Computed values

| Crystal | Space group | Case | Theory | Electron effective mass [m0] |
|---|---|---|---|---|
| monoclinic Hf2GeSiO8 | C2/m | - | vdW-DF-C09 | 0.38 |
| monoclinic ordered Sn0.5Si0.5O2 | P2_1 | uniaxially strained by +3.6% along [100] | PBEsol | 0.54 |